First-principles data

wurtzite InN, W at the In position, charge +3, no free-carrier scattering, averaged over directions by r2SCAN + T-matrix and Boltzmann transport (remark: this method missed its lab check on dopants that give free carriers; the defect's scattering is probably a little low) => defect density threshold for 10% suppression of κph at T = 300 K 3.8e+18 per cm³, defect density threshold for 50% suppression of κph at T = 300 K 6.7e+19 per cm³
F⁻-mediated splitting of NbO(OH)₂-ONbO(OH)₂ (Nb₂O₅ model cluster) at its Nb–O bond under aqueous conditions, 3 further explicit waters, etchant at 1 mol/L, a path on which the metal first binds the new group by ωB97M-V/SMD//B3LYP-D4 (remark: this method missed its lab check; rough, as its top isn't a saddle; the metal has fewer neighbors than in many solids, so may react far more easily than its film; the metal may hold too few waters; ωB97M-V's barriers on metals are below measured ones; forms with a further bridge, which can be much lower, were left out) => gas-phase electronic energy component of the Gibbs free energy of activation at 25 °C 104.4 kJ mol⁻¹, continuum solvation correction ΔΔG_solv to the free-energy barrier at 25 °C -60.8 kJ mol⁻¹, zero-point vibrational energy (ZPVE) contribution to the Gibbs energy of activation at 25 °C -2.3 kJ mol⁻¹, thermal enthalpy contribution to ΔG‡ at 25 °C -2.5 kJ mol⁻¹, activation entropy term −TΔS‡ at 25 °C 4.2 kJ mol⁻¹
vacancy-compensated Y-doped Pca2₁ HfO₂, Y on 12.5% of cation sites and vacancies on 3.12% of O sites, (111) film at 0% biaxial strain, one quasi-random Hf28Y4O62 cell, lowest unconstrained path found for polarization reversal in 32 formula units by r2SCAN meta-GGA (remark: not checked against measurements) => polarization switching barrier 37.2 meV per formula unit
carbon interstitial close to the amorphous Al₂O₃/amorphous InGaZn₄O₇ interface, 0.1 Å into the amorphous Al2O3 from interface 2, bonded to 2 O + 1 Zn at charge +3, bonded to 1 Ga + 1 O + 1 Zn at charge 0 by r2SCAN meta-GGA (remark: one site in one model; includes a wider rearrangement of the stack; the defect moves or rebonds away from this site; the same calculation in HSE06 missed its lab check) => effective correlation energy U_eff at charge state +1 -1.70 eV
nitrided SiO₂/4H-SiC (polar faces), interstitial H (charge +1; 1.4 Å into the amorphous SiO2 from the interface at the Si face (0001) of 4H-SiC; nearest its centre are H at 0.0 Å, N at 1.0 Å and O at 1.9 Å) in a stack by PBEsol on HSE06 geometries (remark: atoms' shifts narrowly missed their lab check; one small model of the interface) => defect-induced initial-state N 1s core-level shift for one atom 1.0 Å from the defect center 2.38 eV, defect-induced initial-state O 1s core-level shift for one atom 1.9 Å from the defect center 0.86 eV, initial-state ΔBE(Si 2p) due to the defect (single atom, 3rd highest ΔBE of 3 site types 2.4 Å from defect center) 0.91 eV, defect-induced Si 2p XPS binding energy shift in the initial-state approximation for an atom located 2.4 Å from the center of the defect, ranked 2nd of the 3 types there in descending order of value 0.98 eV, initial-state ΔBE(Si 2p) due to the defect (single atom, highest ΔBE of 3 site types 2.4 Å from defect center) 1.05 eV, defect-induced initial-state C 1s core-level shift for one atom 2.7 Å from the defect center 0.61 eV
H interstitial defect in amorphous InGaZnO₄, cooling rate = 270 K/ps, 168-atom sample no. 5 by DD-PBE0 (remark: a learned potential made the glass; the activation energy is too high, to judge by measurements) => activation energy for long-range migration out of the deepest trap site, charge +1 1.03 eV
HfSiO₄ in I4₁/amd, diffusion of interstitial Ru, path: the lowest for long-range travel along one line, charge +2 by r2SCAN meta-GGA (remark: a change of spin could lower the barrier; a doubtful electronic state; not checked against measurements) => migration barrier 2.12 eV, activation volume for migration (positive when the barrier increases with pressure) 6.4 Å^3
dissociation of aqueous [Sr(C₄H₄O₆)(H₂O)₆] into H⁺ and [Sr(C₄H₄O₆)(OH)(H₂O)₅]⁻, ligand, in any protonation state: L-tartrate by PBE0-D3(BJ)/SMD//B3LYP-D4 with 12 explicit outer waters (remark: the same calculation in ωB97M-V/SMD missed its lab check; the method's mean absolute error on like measurements is 2.2 log units) => acid ionization constant (pK_a) at 25 °C 11.7
amorphous Ga-Zn mixed oxide with a molar Ga-to-Zn ratio of 2:1, O atom (bonded to 2 Ga and 1 Zn; 3.58 Å from the defect) at an O vacancy (charge +2; the missing O was bonded to 2 Ga and 1 Zn; nearest metals Zn at 2.6 Å, Zn at 3.0 Å, Ga at 3.1 Å, Ga at 3.2 Å and Ga at 3.6 Å) by HSE06 on r2SCAN geometries (remark: such values missed their lab check; a learned potential made the glass) => ¹⁷O quadrupolar coupling constant C_Q 5.94 MHz
NiAl₃ in Pnma, cementite-type structure, axes c < a < b, in tension along [001], other stresses relaxed by r2SCAN meta-GGA => E_strain at tensile strain ε = 13.8% 87.5 meV/atom, E_strain at tensile strain ε = 15% 99.6 meV/atom, E_strain at tensile strain ε = 16.2% 111.4 meV/atom, E_strain at tensile strain ε = 17.5% 122.9 meV/atom
bare Ru(0001) surface, band of the antisymmetric Ru-C stretch of CH2 bonded to three Ru (the lower in wavenumber of 2 such; one mode per cell) at the reacting site after the step Me* → CH2* + H* (earlier: Me is adsorbed alone), 1.0 nm² cell by rev-vdW-DF2 (remark: the product may have lower forms) => mean internuclear distance r of the bonds taking part in the stretch 2.148 Å
Co in Fm-3m, adsorbed atomic C on the (111) surface, unreconstructed, with the B step (close-packed, with a triangular microfacet), on the vicinal (332) surface with terraces 11.3 Å wide, one C per 7.3 Å of step, with C at the step, bonded to 1 Co of the step's foot, 2 Co of the terrace and 2 Co of the step's edge by r2SCAN+rVV10 on rescaled PBEsol geometries (remark: not checked against measurements; a single point with large forces left, so relaxing it would change the energy) => ΔE vs. lowest-energy terrace site -0.61 eV
monoclinic HfO₂, complex formed by N at the O position and Ta at the Hf position, charge -1, spin 1/2, on the O site with 4 Hf at a mean 2.20 Å, about C1 symmetry, nucleus: O with 2 Hf at 2.03 to 2.12 Å and 1 Ta at 2.09 Å, 2.09 Å from the atom with the most spin by PBEsol on HSE06 geometries (remark: the sign means little, as η is near 1) => ¹⁷O quadrupolar coupling constant CQ -1.28 MHz
rutile SnO₂, Co at the Sn position, net spin 1 μB at charge 0 and 2 μB at charge -1, in a metastable form at charge -1 by r2SCAN + one-dimensional multiphonon theory with HSE06 coupling (remark: a lower electronic state was found; such values missed their lab check badly, and real capture can be far faster) => direct multiphonon electron capture cross-section at 300 K, charge state 0 5e-17 cm²
H-covered Si₀.₅Ge₀.₅(100)(2×1) (two H per dimer, one on each atom), recoil ejection of Si from the surface, kick along the outward normal to the Si atom, which has 3 Si-Ge and 1 Si-Si bonds to the surface and lies 2.69 Å below the highest atom, 1.22 nm² cell at 0 K by RPBE on r2SCAN geometries (remark: not checked against measurements) => vertical dissociation energy for removing a neutral silicon atom at fixed geometry 7.60 eV
AlN(0001) with 75% NH₂ and 25% NH₃ on the top-layer Al sites, C atom (bonded to 2 H, C and Al; one of 3 alike) of intact adsorbed AlEt3, coverage 1.00 per nm² by r2SCAN ΔSCF on r2SCAN+rVV10 geometries (remark: its lab check passed, but had no case like this; the slab has an unscreened polarization field; the slab's own field lowers the top's lines by roughly 0.55 eV against the substrate's) => C 1s core-level binding energy (CLBE, from the surface's pre-adsorption vacuum level, aligned to one measured peak) 287.05 eV